Computed values

HSE06 (relaxed in HSE06) run on interstitial H in amorphous InGaZnO4 (cooled at 270 K/ps), 168-atom sample no. 7, Fermi level at the conduction band minimum, against ½H2 (remark: a learned potential made the glass; not checked against measurements) finished: lowest defect formation energy over all sites, charge state +1 = -1.05 eV, lowest formation energy over sites at charge -1, considering only hydride configurations at -1 = 0.63 eV